- Al3Rh2Pd in P-3m1, No. 164: PBEsol (remark: doubtful: the cell and its end members may not have kept one structure) energy of mixing from RhAl and PdAl in the Pm-3m structure 44.53 meV/atom